Computed values

| Formula | Case | Method | Remark | log10(k_reverse [s⁻¹]) at 125 °C, incl. ZPE | log10(k_reverse [s⁻¹]) at 400 °C, incl. ZPE |
|---|---|---|---|---|---|
| oxygen vacancy near the GeO₂/Ge(001) interface | 1.9 Å into the amorphous GeO2 from interface 1, total charge 0, reaction: Ge-Ge + HF → Ge-F + H-Ge | r²SCAN + transition-state theory with a kT/h prefactor | one path at one site in one model; an end point may not be fully relaxed; the products have a lower arrangement; not checked against measurements | -2.5 | 4.0 |
| SiO2 on Si(001) (model 2) | Si dangling bond (backed by three Si, a model of the Pb1 centre) near the interface, 1.1 Å into the Si from interface 2, total charge 0, reaction: Si• + HF → Si-F + H | HSE06 + transition-state theory with a kT/h prefactor | one path at one site in one model; the released atom ends up bonded, not free; an end point may not be fully relaxed; the products have a lower arrangement; not checked against measurements | -4.0 | 3.1 |
| •Si≡O3 defect near the interface of SiO₂ on Si-strained Si₀.₇₅Ge₀.₂₅(001) | 3.6 Å into the amorphous SiO2 from interface 2, total charge 0, reaction: Si-H + H2S → Si-SH + H2 | r²SCAN+rVV10 + transition-state theory with a kT/h prefactor | one path at one site in one model; the products have a lower arrangement; not checked against measurements | -11.7 | -1.4 |
| missing oxygen atom near the interface of o-Hf₀.₅Zr₀.₅O₂(100) on a-SiO₂ | 1.8 Å into the orthorhombic Hf0.5Zr0.5O2 from interface 1, total charge +2, reaction: H in the O vacancy + H on a nearby anion → the vacancy + H2 | r²SCAN + transition-state theory with a kT/h prefactor | one path at one site in one model; may include a change elsewhere in the stack; not checked against measurements | -28.0 | -11.1 |
| oxygen vacancy near the HfSiO₄/Si(001) interface | 0.4 Å into the amorphous HfSiO4 from interface 1, the upper (001) face of Si against HfSiO4, total charge +2, reaction: H in the O vacancy + H on a nearby anion → the vacancy + H2 | r²SCAN + transition-state theory with a kT/h prefactor | one path at one site in one model; not checked against measurements | 4.6 | 8.2 |
| O vacancy near the interface of SiO₂ on Si₀.₅Ge₀.₅(001) strained to Si | 5.7 Å into the amorphous SiO2 from interface 1, total charge +1, reaction: Si-H-Si → Si-Si + H on a nearby anion | HISS + transition-state theory with a kT/h prefactor | one path at one site in one model; the products have a lower arrangement; not checked against measurements | -5.3 | 2.4 |
| an As dangling bond (backed by two Ga and one In) near the interface of Al2O3 on In0.5Ga0.5As(110) | 1.0 Å into the In0.5Ga0.5As from interface 1, the upper (110) face of In0.5Ga0.5As against Al2O3, total charge 0, reaction: As• + NH3 → As-NH2 + H | HISS + transition-state theory with a kT/h prefactor | one path at one site in one model; the released atom ends up bonded, not free; an end point may not be fully relaxed; more than one step, with one saddle converged; not checked against measurements | 1.6 | 6.4 |
| three-coordinated Si defect (2 × Si, 1 × O neighbors) near the interface of Si(001) with Al₂O₃ | 0.6 Å into the Si from interface 1, the upper (001) face of Si against Al2O3, total charge 0, reaction: Si-H + NH3 → Si-NH2 + H2 | r²SCAN + transition-state theory with a kT/h prefactor | one path at one site in one model; the bonds that change differ from those named; the products have a lower arrangement; not checked against measurements | 5.4 | 8.7 |
| near-interface Ga dangling bond with three As back-bonds at HfO₂/GaAs(110) | 1.0 Å into the GaAs from interface 2, the lower (110) face of GaAs against HfO2, total charge 0, reaction: Ga• + NH3 → Ga-NH2 + H | RPBE + transition-state theory with a kT/h prefactor | one path at one site in one model; the released atom ends up bonded, not free; not checked against measurements | 4.0 | 7.9 |
| V_S near the a-HfO₂/1L-WS₂ interface | 1.5 Å into the monolayer WS2 from interface 2, total charge +1, reaction: H in the S vacancy → the vacancy + H on a nearby anion | HSE06+D3(BJ) + transition-state theory with a kT/h prefactor | one path at one site in one model; the products have a lower arrangement; not checked against measurements | -18.2 | -5.3 |
| an O vacancy near the interface of SiO2 on Ge(001) | 0.5 Å into the amorphous SiO2 from interface 1, total charge 0, reaction: Si-Ge + H2 → Si-H + H-Ge | HSE06 + transition-state theory with a kT/h prefactor | one path at one site in one model; an end point may not be fully relaxed; may include a change elsewhere in the stack; more than one step, with one saddle converged; not checked against measurements | -8.1 | 0.7 |
| Ge dangling bond backed by two Ge atoms and one Si atom near the interface of SiO₂ on Si₀.₂₅Ge₀.₇₅(001) at its own lattice constant | 0.5 Å into the Si0.25Ge0.75 from interface 2, total charge 0, reaction: Ge-H + H2O → Ge-OH + H2 | r²SCAN+rVV10 + transition-state theory with a kT/h prefactor | one path at one site in one model; the products have a lower arrangement; not checked against measurements | 1.0 | 6.1 |